DFT results

doubly H-occupied O vacancy in low-density a-InGaZnO₄, ρ = 5.24 g cm⁻³, mean over sites by HISS (remark: a learned potential made the glass; not checked against measurements) → reaction energy per H of filling the vacancy from H2 gas (negative if favourable) (charge 0 when empty and 0 when filled, Fermi level at the conduction band minimum) -0.04 eV, reaction energy per H of filling the vacancy from H2 gas (negative if favourable) (charge +2 when empty and 0 when filled, Fermi level at the conduction band minimum) -0.55 eV